| formula | space group | system | functional | remark | result |
|---|---|---|---|---|---|
| monoclinic HfO2 | - | substitutional carbon on the oxygen site complexed with substitutional tin on the hafnium site (C_O–Sn_Hf), O sublattice position coordinated by 3 Hf atoms, mean separation 2.08 Å, total spin magnetization 1 μB (charge state +1), 2 μB (charge state 0) | HISS | one charge is never the lowest (negative U); the spin is unsure; one vibration describes it poorly; from an extrapolated curve; such barriers missed their lab check, and real ones can be far lower | classical activation energy for electron capture at charge +1, from the CC diagram 0.45 eV; electron capture barrier from Marcus theory (initial charge state +1) 0.03 eV |
| Si(100)-(2×1), with one F on each dimer atom | - | N atom (in C2H6N; bonded to 2 C, and to Si of the surface) of reacted Ti(NMe2)4 (split into C6H18FN3Ti (with F from the slab, with no bond to the surface) and C2H6N (on Si)), coverage 0.85 per nm² | HSE06 ΔSCF on r²SCAN+rVV10 geometries | its lab check passed, but had no case like this; other products may be lower | EB(N 1s) (adsorbate-free surface E_vac = 0, calibrated to one experimental line) 404.27 eV |
| interstitial hydrogen near the interface between HfO2 and Si(001) | - | 0.7 Å into the amorphous HfO2 from interface 1, the upper (001) face of Si against HfO2, bonded to 1 O at charge +1, bonded to 1 Hf + 1 Si at charge -1 | TASK | one site in one model; one charge is only metastable; its rebonding leaves an atom further out short of a bond; its depth differs with its charge; the same calculation in HSE06 missed its lab check | +1/0 CTL with respect to the VBM of Si 2.32 eV |
| surface reaction MoO2Cl_ad → MoO2_ad + Cl_ad on Si-terminated Mo3Si(110) in the presence of 8.9 coadsorbed O per nm² | - | in-plane cell area 1.35 nm² | harmonic transition-state theory on rev-vdW-DF2 | this method missed its lab check on clean surfaces' barriers; the surface itself rearranges; the layer rearranges into a higher form than its reference, and a lower one may exist; the layer has a lower arrangement that the search missed | log10 of the forward rate coefficient in s⁻¹ at 200 °C 2.1; log10 of the forward rate coefficient in s⁻¹ at 300 °C 3.9; log10 of the forward rate coefficient in s⁻¹ at 400 °C 5.1 |
| GaP | F-43m | Li interstitial at the Ga-core 30° Shockley partial dislocation, Burgers vector 1/6⟨112⟩, line along ⟨110⟩, glide plane (111), core structure: glide set, with its core atoms paired along the line, one defect per 15.4 Å of line | HSE06 on r²SCAN geometries | the same calculation in r2SCAN missed its lab check in Si; includes the potential of a charged line, which depends on the cell | binding energy to the dislocation (positive = attractive) at a Fermi level 0.71 eV above the VBM 0.76 eV; binding energy to the dislocation (positive = attractive) at a Fermi level 1.96 eV above the VBM 0.76 eV |
| Bi_5 cluster on the bare CoSi2(111) surface, Si-Co-Si trilayer termination | - | most favorable lying-down configuration | r²SCAN+rVV10 | - | shortest Bi-Bi internuclear distance in the cluster 3.13 Å; shortest adsorbate–Co(surface) distance 2.67 Å; cluster net charge from Bader analysis 0.84 e; cluster net spin magnetic moment from Hirshfeld analysis 0.0 μ_B; binding energy of the cluster to the surface, relative to the free cluster in the same frozen geometry (positive if bound) 11.29 eV |
| WS2 (2H polytype, P63/mmc) containing 5.7×10²⁰ V atoms per cm³ on 3.12% of its W lattice sites | - | bulk layered material, ordered neutral dopants, lattice constants fixed at pristine r2SCAN+rVV10 values, SOC neglected | r²SCAN on r²SCAN+rVV10 geometries | not checked against measurements | doped-to-undoped band velocity ratio at the Fermi surface, corrected for supercell band folding 0.97; unfolded spectral weight at the Fermi level 83 %; projection of the band onto V atoms at the Fermi surface 11 %; projected weight of the undoped band on the atom to be replaced, at the Fermi surface 2.1 % |
| [VF4(OH)(H2O)]- (solvent: water) | - | geometry: octahedral, multiplicity: 2 | B3LYP-D4/C-PCM with no outer waters | - | O-H bond distance (most positive H) 0.971 Å; ZPVE 121.3 kJ mol⁻¹; V coordination number 6 |
| amorphous indium gallium zinc oxide with an atomic ratio of In:Ga:Zn = 1:2:1 | - | Zn atom (bonded to 4 O; 3.81 Å from the defect) at an O vacancy (charge 0; the missing O was bonded to 1 In and 2 Ga; nearest metals Ga at 1.5 Å, Ga at 1.8 Å, In at 2.9 Å, In at 2.9 Å and Zn at 3.2 Å) | HSE06 on r²SCAN geometries | such values missed their lab check; a learned potential made the glass | electric quadrupole interaction constant C_Q(⁶⁷Zn) -16.2 MHz |
| a Si vacancy near the interface of Al2O3 on Si(001) | - | 8.6 Å into the Si from interface 2, the lower (001) face of Si against Al2O3, at a site bonded to 4 Si, Fermi level at the VBM of Si, against Si | HISS | one site in one model; a nearby site is lower; a lower state of another sort isn't counted; not converged with the cell's size; not checked against measurements | E_form(q = -2) 6.82 eV |
| gaseous Ti(NH2)2(NMe2) | - | name: diamido(dimethylamido)titanium | binary-encounter-Bethe (BEB) theory on Hartree-Fock orbitals with an ωB97M-V threshold | not checked against measurements | kiz (Maxwellian, Te = 2 eV) 7.5e-16 m³/s; kiz (Maxwellian, Te = 3 eV) 4.5e-15 m³/s |
| 4H-SiC | - | silicon on the carbon site complexed with a hydrogen interstitial defect (Si_C–H_i), C(h) site, total magnetization 0 μ_B (q = +1) and 1 μ_B (q = 0), metastable structure at q = +1 | r²SCAN + one-dimensional multiphonon theory with HSE06 coupling | one charge is never the lowest (negative U); one vibration describes it poorly; from an extrapolated curve; near or past the s-wave limit, so it only shows fast capture; such values missed their lab check badly, and real capture can be far faster | electron trapping cross-section at 300 K, direct multiphonon mechanism, trap charge +1 before capture 9.3e-14 cm² |